First-principles data

* AlN, vacancy–H defect pair (V_N–H_i), charge -2, Cs symmetry, atom: the defect's H, with 3 Al as neighbours: r²SCAN single-atom (Einstein) wavenumber (stiffest axis, with all other atoms held) 2103 cm-1, single-atom (Einstein) wavenumber (middle axis, with all other atoms held) 1418 cm-1, single-atom (Einstein) wavenumber (softest axis, with all other atoms held) 1145 cm-1
* dimer-reconstructed Si0.5Ge0.5(100) bearing OH on Si and H on Ge in all dimers, in an alternating left-right pattern along the row, surface Si atom (bonded to O, Si and Ge, and to O of the adsorbate; 1.4 Å below the adsorbate-free surface's top heavy atom) beside reacted RuO4 (split into O2Ru (on Ge and Si), O (on Si) and O (on Ge and Si)), surface coverage 0.82 nm⁻²: r2SCAN ΔSCF on r2SCAN+rVV10 geometries (remark: its lab check passed, but had no case like this; one random arrangement of the alloy; other products may be lower) core-level Si 2p3/2 binding energy (from the vacuum level of the adsorbate-free surface, calibrated to one measured line) 104.90 eV, core-level Si 2p3/2 binding-energy shift (relative to the substrate's own line) 1.26 eV, initial-state part of the Si 2p3/2 shift (relative to the substrate's own line) 0.46 eV, final-state (screening) part of the Si 2p3/2 shift (relative to the substrate's own line) 0.80 eV
* a-InGaZnO4 cooled at a rate of 3 × 10¹² K/s, nearest metal to an H on metal at an O vacancy holding one H (charge +1): LAK ΔSCF on r2SCAN geometries (remark: not checked against measurements; a learned potential made the glass; without the cell's charged background, about 0.2 eV higher per unit of positive charge; some sites include a lasting rearrangement of the glass) core-level Zn 2p binding-energy shift (relative to its element's mean in the defect-free film, mean over 9 sites where that is Zn) 0.28 eV, core-level Zn 2p binding-energy shift (relative to its element's mean in the defect-free film, lowest of 9 sites where that is Zn) -0.12 eV, core-level Zn 2p binding-energy shift (relative to its element's mean in the defect-free film, highest of 9 sites where that is Zn) 0.73 eV
* a free-standing (-111) film of 6 cation layers cut from monoclinic (P21/c) ZrO2, bare, doped with 2 Sm for Zr and 1 O vacancy per 44 Å² cell, dopants in the outermost cation layer: PBEsol on r2SCAN+rVV10 geometries (remark: not checked against measurements) solution energy (taking up bixbyite Sm2O3 and giving off monoclinic ZrO2) -0.412 eV per Sm, change on doping in the vacuum-level step (face near the dopants minus far face) -1.14 eV
* zinc-blende GaAs (space group F-43m), Os on Ga's site, net spin 0 μB at charge +1 and 1 μB at charge 0: HISS (remark: such values missed their lab check) emission width at 0 K (electron capture at charge +1) 0.13 eV, emission width at 0 K (hole capture at charge 0) 0.13 eV
* α-cristobalite SiO2(101) with 4.9 single silanols per nm², band of the antisymmetric Hf-Cl stretch of Cl bonded to Hf (one mode per cell) at the reacting site before the step O-HfCl3* + tBuOH → O-HfCl2(OtBu)* + HCl (earlier: HfCl4 binds at O-H and loses Cl as HCl), 1.6 nm² cell: rev-vdW-DF2 (remark: not checked against measurements; less sure, as it couples to atoms that were held) infrared intensity (per cell, field normal to the surface) 3.1 km/mol
* O adsorbed on clean Ir(111), coverage 11.8 nm⁻², reaction H2O(g) → O(surface) + H2(g), simulation cell with a 0.76 nm² cross-section parallel to the surface: r2SCAN+rVV10 (remark: this method missed its lab check; a rebuilt layer, which a real surface needn't reach) mean reaction energy (from zero up to this coverage) 0.96 eV
* amorphous indium gallium oxide with an atomic In:Ga ratio of 1:5, Ga atom (bonded to 4 O; 2.57 Å from the defect) at interstitial H (charge -1; as a hydroxyl; nearest metals Ga at 2.6 Å, Ga at 2.6 Å, Ga at 2.8 Å, Ga at 2.8 Å and In at 3.0 Å): HSE06 on r2SCAN geometries (remark: such values missed their lab check; a learned potential made the glass; the structure isn't a minimum in HSE06; metals trap two of the electrons, and in HSE06 such forms are almost never as stable as charge +1; includes a lasting rearrangement of the glass) quadrupole coupling C_Q of ⁷¹Ga 16.4 MHz
* amorphous HfO2 with 6.7 OH per nm², band of the antisymmetric Hf-O stretch of O bonded to two Hf (one mode per cell) at the reacting site before the step O-HfCl3* + H2O → O-HfCl2(OH)* + HCl (earlier: HfCl4 binds at O-H and loses Cl as HCl), 1.2 nm² cell: GGA-PBEsol (remark: not checked against measurements; one small patch, and a learned potential made the glass) infrared intensity (per cell, field normal to the surface) 27 km/mol
* InP, vacancy–H defect pair (V_P–H_i), charge +1, spin 1/2, about Cs symmetry, nucleus: P with 4 In at 2.56 Å, 6.54 Å from the atom with the most spin: r2SCAN on HSE06 geometries (remark: this charge is never the stable one; the isotropic part lacks core polarization) isotropic ³¹P hyperfine coupling a 32.3 MHz, axial ³¹P hyperfine coupling b (A∥ = a + 2b) 4.48 MHz
* a shorted capacitor of polar (Pca21) Hf0.5Zr0.5O2 (001) between N-ended NbN(111) electrodes, 8 cation planes thick, ordered alloy, rock-salt NbN strained to fit the film, abrupt single-domain model, polarization counted from cubic fluorite: r2SCAN+rVV10 (remark: the same calculation in HSE06 missed its lab check; an electrode reconstructed) hole barrier (interface that the polarization points toward) 0.94 eV
* Ge (space group No. 227), ordered alloy with C on 1 of 16 Ge sites, cell formula Ge15C, SG F-43m, charge 0, tensile axis [111], other σij = 0: RPBE true tensile stress (at 12.5% tensile strain) 7.87 GPa, true tensile stress (at 15% tensile strain) 7.84 GPa, true tensile stress (at 16.2% tensile strain) 7.99 GPa, true tensile stress (at 16.9% tensile strain) 8.07 GPa, true tensile stress (at 17.5% tensile strain) 7.95 GPa, true tensile stress (at 20% tensile strain) 8.02 GPa
* V_O with added N near the a-HfO2/a-In3GaZn2O8 interface, a-In3GaZn2O8 side of interface 2, d = 0.5 Å: HISS (remark: one site in one model; the defect moves or rebonds away from this site; a lower structure may be missing; not checked against measurements) passivation reaction energy (negative if exothermic) exchanging atoms with N2 molecules (Fermi level at mid-gap of amorphous In3GaZn2O8) 1.86 eV, passivation reaction energy (negative if exothermic) from NH3, releasing 3/2 H2 (Fermi level at mid-gap of amorphous In3GaZn2O8) 3.09 eV
* amorphous In-Ga oxide (In:Ga = 1:2), O atom (bonded to 3 In; to 3 In and 1 Ga without the defect; 2.15 Å from the defect) at an O vacancy holding one H (charge +1; as H on metal; the missing O was bonded to 3 In and 1 Ga; nearest metals Ga at 1.9 Å, In at 2.1 Å, In at 2.3 Å, In at 2.7 Å and In at 3.6 Å): HSE06 on r2SCAN geometries (remark: such values missed their lab check; a learned potential made the glass) quadrupole coupling C_Q of ¹⁷O 5.02 MHz
* diffusion of the interstitial N in bulk C11b MoSi2: RPBE (remark: not checked against measurements) migration barrier 0.87 eV
* monoclinic ZrO2 (space group No. 14), Te atom occupying an O lattice site, charge +1, spin 1/2, on the O site with 3 Zr at a mean 2.09 Å, about C1 symmetry, nucleus: Te with 2 O at 2.40 to 2.64 Å and 4 Zr at 2.60 to 2.96 Å, part of the defect and with the most spin: PBEsol on HSE06 geometries (remark: this charge is never the stable one; the isotropic part lacks core polarization; in a test radical the isotropic part was over 25% off the all-electron value) isotropic ¹²⁵Te hyperfine coupling a -159 MHz, axial ¹²⁵Te hyperfine coupling b (A∥ = a + 2b) -624 MHz
* amorphous indium zinc oxide with an atomic In:Zn ratio of 1:5, O atom (neighbours Zn at 1.97 Å (which has 4 O), Zn at 2.01 Å (5 O), Zn at 2.01 Å (4 O), In at 2.21 Å (5 O)), pristine structure from quench run 4, 1 eV line broadening, absolute energy scale set by the measured peak of ZnO: r2SCAN with half a core hole (remark: not checked against measurements; a learned potential made the glass) peak cross-section of the O K-edge absorption (1st of 2 peaks) 1.00 Mb, peak cross-section of the O K-edge absorption (2nd of 2 peaks) 0.83 Mb
* Si, Sn–Co defect pair (Sn_Si–Co_i), charge +1, spin 1, about C2v symmetry, nucleus: Si with 3 Si at 2.34 to 2.37 Å, 1 Co at 2.49 Å and 1 Sn at 2.57 Å, 2.49 Å from the atom with the most spin, mean of 2 alike: PBEsol on HSE06 geometries (remark: the isotropic part lacks core polarization) isotropic ²⁹Si hyperfine coupling a -5.82 MHz, axial ²⁹Si hyperfine coupling b (A∥ = a + 2b) 2.20 MHz
* amorphous InGaZnO_x (In/Ga/Zn molar ratio 1/3/6), Zn atom (neighbours O at 1.95, 1.97 and 2.12 Å; H at 1.57 Å; nearest metal Zn at 2.79 Å; 1.57 Å from the defect) at interstitial H (charge -1; as H on metal; nearest metals Zn at 1.6 Å, Zn at 1.9 Å, Zn at 2.7 Å, Ga at 2.9 Å and Zn at 3.3 Å): HSE06 ΔSCF on r2SCAN geometries (remark: not checked against measurements; a learned potential made the glass; usually not the lowest form at this charge; includes a lasting rearrangement of the glass; without the cell's charged background, about 0.2 eV higher per unit of positive charge) core-level Zn 2p binding-energy shift (relative to its element's mean in the defect-free film) 0.07 eV
* anatase TiO2 (space group No. 141), Fe atom occupying a Ti lattice site, spin state with total moment 3 μB for defect charge +1 and 4 μB for defect charge 0: DD-r2SCAN (remark: the same atoms are lower as another defect; the host itself traps this carrier about as well) transition level above valence band (+1/0) 1.05 eV, transition level below conduction band (+1/0) 2.92 eV
* SiH2I2* → SiHI2* + H*, Co/Si-terminated CoSi(100), 1.3 iPr-amd nm⁻² precoverage, 1.56 nm² cell, iPr-amd: N,N'-diisopropylacetamidinate: optB88-vdW//rev-vdW-DF2 (remark: not checked against measurements; a bond is so stretched that an adsorbate may be little more than its pieces) reaction energy (each species adsorbed separately) -0.48 eV
* the reaction AlH(CH3)2* → Al(CH3)2* + H* on Al/Cu-terminated η2-CuAl(001) (axes b < c < a): harmonic transition-state theory on RPBE//rev-vdW-DF2 log10 of the forward rate constant in s⁻¹ (200 °C) 5.8, log10 of the forward rate constant in s⁻¹ (300 °C) 7.2, log10 of the forward rate constant in s⁻¹ (400 °C) 8.1, log10 of the backward rate constant in s⁻¹ (300 °C, per site at unit coverages) 9.0, log10 of the reaction probability per collision from the gas (300 °C) -2.6
* C vacancy with added 2 H near the interface of SiO2 on the polar faces of 4H-SiC, 3.8 Å into the 4H-SiC from its (0001) silicon-face interface with SiO2 (interface 1): r²SCAN (remark: one site in one model; not checked against measurements) passivation reaction energy (negative if exothermic) exchanging atoms with H2 molecules (Fermi level at mid-gap of 4H-SiC) -0.43 eV
* amorphous InGaZnO_x (In/Ga/Zn molar ratio 2/1/1), Ga atom (with a share of the trapped electrons; neighbours O at 1.85, 1.85 and 1.99 Å; nearest metal Ga at 2.41 Å; 1.76 Å from the defect) at an O vacancy with one H 2.2 Å away (charge -1; as H on metal; the missing O was bonded to 1 In and 2 Ga; the metals nearest to the vacant site are Ga at 1.0 Å, Ga at 1.8 Å, In at 2.7 Å, In at 3.0 Å and Zn at 3.4 Å): r²SCAN (remark: a learned potential made the glass; metals trap two of the electrons, and in HSE06 such forms are almost never as stable as charge +1) gain of s electrons in the atom's sphere (relative to the same atom without the defect) 0.08